DFT results

Calculations on CaCdSn (space group P-62m) (+3.38% shear strain between [11-20] and [1-100]) with DFT-LDA (remark: doubtful) yield a density of states N(E) averaged over approximately E_F ± 0.2 eV of 0.129 states/eV per atom.
Calculations on ordered Sn0.75Si0.25 (space group R3m) with DFT-LDA (remark: doubtful) yield a density of states N(E) averaged over approximately E_F ± 0.2 eV of 0.098 states/eV per atom.
Calculations on TaW3 (space group Fm-3m) with r2SCAN meta-GGA yield a density of states N(E) averaged over approximately E_F ± 0.2 eV of 0.371 states/eV per atom and a ⟨v_F⟩ of 7.901 10⁵ m/s.
With DFT (PBE), we obtain for Zr3Cu4Ge2 (space group P-62m) a density of states N(E) averaged over approximately E_F ± 0.2 eV of 0.365 states/eV per atom.